r²SCAN+rVV10 shifted to the HSE06 gap run on GeVSe3 (space group P-1) finished: refractive index n at 51° from [100] (λ = 589 nm) = 3.45, refractive index for 589 nm light polarised at an angle of 23° to the b-axis = 3.69, index of refraction at 589 nm almost perpendicular to the ab-plane = 3.78
DFT (r2SCAN) run on FeFrSe₂ (space group C2/c) finished: mean-field critical temperature = 1660 K, Curie-Weiss temperature θCW = -1850 K, spin-wave bandwidth = 196 meV, maximum spin-wave velocity = 86 km s⁻¹, lowest magnon propagation speed = 8.1 km s⁻¹
DFT (r2SCAN) run on Cu₃MnSr₂Ge₄ (space group P4̄m2) finished: ΔEf = -0.39 eV atom⁻¹
DFT (r2SCAN) run on Ca2Pt3AgAl4 (space group P-4m2) finished: cell volume per atom = 19.1 Å^3/atom
DFT (r2SCAN) run on Al₃Au₂RhZrHf₂ (space group Amm2) finished: lightness (L*) = 75, a* (CIELAB colour) = 5, CIELAB b* (+ yellow, − blue) = -1, CIELAB chroma = 5
DFT (r2SCAN) run on ZrCu5 (space group F-43m) (remark: metallic, and in good metals electrons carry most of the heat) finished: electronic part of the thermal conductivity at 300 K derived from the electrical resistivity via the W–F law = 23 W m-1 K-1, Pugh ratio (K/G) = 2.37, compressional wave velocity = 5.33 km s⁻¹, sound velocity vT (shear mode) = 2.77 km s⁻¹, Debye velocity = 3.10 km s⁻¹, Debye characteristic temperature = 390 K, amorphous limit of the lattice thermal conductivity = 1.1 W m-1 K-1
r²SCAN+rVV10 run on TiSr₂Rb₄As₄ (space group Cc) finished: ΔEf = -0.93 eV atom⁻¹
r²SCAN+U run on SrMnSe₂O₈ (space group R3̄) finished: spin splitting between the valence band edges = 1.54 eV, CBM offset between the two spin channels = 0.23 eV
DFT (r2SCAN) run on Ca5Ag2Ga (space group I4/mcm) (remark: metallic, and in good metals electrons carry most of the heat) finished: Pugh ratio (K/G) = 2.19, compressional wave velocity = 3.93 km s⁻¹, sound velocity vT (shear mode) = 2.10 km s⁻¹, Debye velocity = 2.34 km s⁻¹, Debye characteristic temperature = 226 K, amorphous limit of the lattice thermal conductivity = 0.48 W m-1 K-1
r²SCAN+rVV10 run on C8H7IO3 (space group P-1) finished: cell volume per atom = 11.1 Å^3/atom
r²SCAN+U+rVV10 run on MnAl2Cl8 (space group C2/c) finished: ΔEf = -1.72 eV atom⁻¹
r²SCAN+U+rVV10 run on FeCs₃Br₅ (space group I4/mcm) finished: electron density-of-states effective mass = 8.9 m_0, electron effective density of states (Nc) at 300 K = 6.7e+20 per cm³, energy offset of the next same-spin conduction band = 0.00 eV, opposite-spin CB edge relative to the overall CB minimum = 1.17 eV, valence-band hole effective mass = 11 m_0, hole DOS effective mass = 5.3 m_0
r²SCAN+rVV10 run on VAsTe₄ (space group C2/m) finished: V local moment = 1.70 μ_B, As local moment = 0.05 μ_B
DFT (r2SCAN) run on YAg3 (space group Pm-3n) finished: Im ε_inter at ħω = 0.5 eV = 0.11, Im ε_inter at ħω = 0.75 eV = 2.6, Im ε_inter at ħω = 1 eV = 23, Im ε_inter at ħω = 1.25 eV = 41, Im ε_inter at ħω = 1.5 eV = 45, Im ε_inter at ħω = 2 eV = 30
r²SCAN+rVV10 run on HfTl₂I₅Br (space group I4mm) finished: electron density-of-states effective mass = 1.3 m_0, electron effective density of states (Nc) at 300 K = 3.9e+19 per cm³, CB1–CB2 separation = 0.12 eV, valence-band hole effective mass = 0.88 m_0, hole DOS effective mass = 3.0 m_0, effective density of states at the valence band edge at 300 K = 1.3e+20 per cm³
r²SCAN+rVV10 run on Zn3In2F8 (space group C2/m) finished: elastic shear modulus = 7.7 GPa, Young's modulus (Y) = 20.8 GPa, Poisson's ratio (μ) = 0.35, crystallographic density Dx = 4.48 g/cm^3, bulk modulus (K) = 18.2 GPa, A^U = 7.3